Computed values

| Formula | Symmetry | Functional | Result |
|---|---|---|---|
| C9H12N2O5 | P21 | r2SCAN+rVV10 | nearest neighbours (H–O) 0.98 Å; nearest neighbours (H–N) 1.03 Å; nearest neighbours (C–H) 1.08 Å; nearest neighbours (O–N) 1.23 Å; nearest neighbours (C–O) 1.25 Å; nearest neighbours (C–C) 1.38 Å |
| orthorhombic Sn4OSe3 | Pmn21 | r2SCAN with spin–orbit coupling | r2SCAN gap with the coupling 0.62 eV |
| rhombohedral NiMgF6 | R-3m | r2SCAN+U+rVV10 | gap slope with pressure -29.0 meV/GPa; calculated gap slope with log volume 0.48 eV; calculated least direct gap slope with log volume 0.30 eV; hydrostatic bulk modulus 16.5 GPa |
| orthorhombic Ga3IrLa2 | Fmmm | DFT-r2SCAN | formation energy -0.77 eV/atom |